Within RPBE against the same mixture relaxed again, TiCu2 [Cmcm] (compare: mixture) is found to have a RPBE energy relative to the mixture of competing phases of 1 meV atom⁻¹. Within RPBE against the same mixture relaxed again, Ti5Ge4 [Pnma] (compare: mixture) is found to have a RPBE energy relative to the mixture of competing phases of -15 meV atom⁻¹. La5Sb3 [P63/mcm] (compare: mixture) was studied in RPBE against the same mixture relaxed again, where its RPBE energy relative to the mixture of competing phases equals -3 meV atom⁻¹.